DFT results

[r2SCAN+rVV10] galena (lead monosulfide), Au atom occupying a Pb lattice site (Au_Pb): Bader charge of the Au atom (defect charge -1) = 0.06 e
[r2SCAN] Zn2SnO4 in P4122, interstitial Au (remark: the guest may have taken a host atom's site): Bader charge of the Au atom (defect charge +5) = 1.66 e, Bader charge of the Au atom (defect charge +4) = 1.40 e
[r2SCAN+rVV10] gallium(III) antimonide, Au atom occupying a Ga lattice site (Au_Ga): Bader charge of the Au atom (defect charge -1) = -0.64 e, Bader charge of the Au atom (defect charge -2) = -0.68 e